Computed values

HSE predicts that a substitutional cadmium atom in diamond cubic Si [Fd-3m, No. 227] (lowest-energy configuration for each charge state) (remark: the spin is unsure) has a formation energy relative to the unstrained crystal at -1.5% hydrostatic volume strain, charge +1, Fermi energy at the valence band edge of 106 meV, a formation energy relative to the unstrained crystal at +1.5% hydrostatic volume strain, charge +1, Fermi energy at the valence band edge of -106 meV, a strain-induced shift in formation energy for the lowest-energy defect orientation, uniaxial stress along [110], -1% strain, q = +1, E_F = E_VBM of 111 meV and a strain-induced shift in formation energy for the lowest-energy defect orientation, uniaxial stress along [110], +1% strain, q = +1, E_F = E_VBM of -6 meV.
HSE predicts that substitutional arsenic on the aluminum site in corundum (Al₂O₃) (lowest-energy configuration for each charge state) (remark: not checked against measurements) has a change in defect formation energy at -1.5% volumetric strain under hydrostatic deformation, charge state 0 of 226 meV, a change in defect formation energy at +1.5% volumetric strain under hydrostatic deformation, charge state 0 of -220 meV, a strain-induced shift in formation energy under -2% in-plane biaxial strain on (001), charge state q = 0 of 540 meV, a strain-induced shift in formation energy under +2% in-plane biaxial strain on (001), charge state q = 0 of -557 meV, a ΔE_f (q = 0) at -1% strain under uniaxial stress along [100] of 93 meV and a ΔE_f (q = 0) at +1% strain under uniaxial stress along [100] of -102 meV.
GGA-PBEsol predicts that substitutional tin on the titanium site in C54 TiSi₂ (remark: not checked against measurements) has a formation energy change ΔE_form for a -1.5% hydrostatic change in cell volume of 145 meV, a formation energy change ΔE_form for a +1.5% hydrostatic change in cell volume of -145 meV, an E_f(ε) − E_f(0) for biaxial strain ε = -2% in the (001) plane of 166 meV, an E_f(ε) − E_f(0) for biaxial strain ε = +2% in the (001) plane of -271 meV, a formation energy change ΔE_form (uniaxial stress ∥ [100], -1% strain) of 15 meV and a formation energy change ΔE_form (uniaxial stress ∥ [100], +1% strain) of -26 meV.
HSE gives the vacancy–germanium complex (V_Al–Ge_Al) in wurtzite AlN (lowest-energy configuration for each charge state) (remark: not checked against measurements) a formation energy relative to the unstrained crystal at -1.5% hydrostatic volume strain, charge -2, Fermi energy at the valence band edge of 107 meV, a formation energy relative to the unstrained crystal at +1.5% hydrostatic volume strain, charge -2, Fermi energy at the valence band edge of -120 meV, a formation enthalpy change of the defect in charge state -2 with -2% equibiaxial strain in the (001) plane, Fermi energy at the valence-band edge of 643 meV, a formation enthalpy change of the defect in charge state -2 with +2% equibiaxial strain in the (001) plane, Fermi energy at the valence-band edge of -787 meV, a strain-induced shift in formation energy for the lowest-energy defect orientation, uniaxial stress along [100], -1% strain, q = -2, E_F = E_VBM of 130 meV and a strain-induced shift in formation energy for the lowest-energy defect orientation, uniaxial stress along [100], +1% strain, q = -2, E_F = E_VBM of -142 meV.